Calculated properties

Formula; Case; Method; Remark; net Bader charge of the reacting N atom at the TS [e]; net Bader charge of the reacting H atom at the TS [e]; net Bader charge of the reacting Ru atom at the TS [e]; net Bader charge of the reacting C atom at the TS [e]
NH₂/NH-terminated amorphous Si₃N₄ (4.3 NH₂/nm², 4.3 NH/nm²); "reaction N-H* + Ru(dmpd)2 → N-Ru(dmpd)* + Hdmpd (Ru(dmpd)2 = bis(2,4-dimethylpentadienyl)ruthenium) at a full inhibitor layer of acetic acid (bound by AcOH + NH2* → C2H3O2* + NH3; 4.3 per nm²), less one molecule per cell,, 1.16 nm² supercell"; r2SCAN+rVV10; "a spectator ligand has slipped on or left its metal; one patch of a glass that a learned potential made; the slab has a lower form"; -2.05; 0.27; 0.88; -0.17